crystal  symmetry  system  theory  remark  result  experiment
ordered Mg0.75Zn0.25O(11-20) surface  R-3m, rhombohedral  7.5 Å thick film  vdW-DF-C09  doubtful: it includes the strain energy of another functional's geometry  E_surf 2.55 J/m2  -
YScGa2O6  R3  -  HSEsol  -  theoretical bandgap 5.21 eV  -
WN  P63mc  (10-10) surface, 5.0 Å film  PBEsol  -  vacuum work function 5.01 eV  WN (phase not stated): work function = 5 eV
Hf4AlN3  P63/mmc  -  PBE  -  D(E) averaged from about 0.4 eV below to about 0.4 eV above E_F 0.241 states/eV per atom  -
Mo3ReS8  Pmm2  -  GFN1-xTB (tight binding)  doubtful: it relaxed to a cell whose proportions differ from the given one's by over 8%  D(E) averaged from about 0.4 eV below to about 0.4 eV above E_F 0.230 states/eV per atom  -
WTiO4  Cm, monoclinic  -  r2SCAN  -  formation energy -2.57 eV per atom  -
ordered Mg0.5Zn0.5Te0.625Se0.375  Pm, monoclinic  -  LDA  doubtful: it includes the strain energy of another functional's geometry  formation energy -0.66 eV per atom  -
ZnTe  F-43m, cubic  -  bond-order (force field)  -  longitudinal wave velocity of the polycrystalline aggregate 3.842 km s⁻¹; transverse wave speed c_T in a polycrystalline solid 1.896 km s⁻¹; Debye temperature Θ_D from the average sound velocity 210.2 K  longitudinal speed of sound = 3.8 km/s (298 K), Debye temperature = 225 K (cubic, single crystal)
ordered Hf0.75Ti0.25O2  Fmm2, orthorhombic  Ta_Hf (8-fold site), substituted fraction x = 1/6  PBE  -  unit cell dimension a 7.283 angstrom; b-axis lattice constant 6.972 angstrom; lattice parameter c 10.42 angstrom; average distance from the impurity site to the 8 nearest atoms 2.136 angstrom; volume change per atom -1.049 %  -
ordered LiBr0.25Cl0.75  Pm-3m, cubic  -  PBEsol  -  one-third of the trace of the high-frequency dielectric tensor 3.186; direction-averaged n(0) 1.785; birefringence n_∥ − n_⊥ relative to the optic axis 0.000  -
NbP2  C2/m, monoclinic  -  PBEsol  -  volume per atom 15.6 Å3/atom  -
Na2Ti2Sb2O  I4/mmm, tetragonal  -  PBEsol  -  D(E) averaged from about 0.4 eV below to about 0.4 eV above E_F 0.488 states/eV per atom  -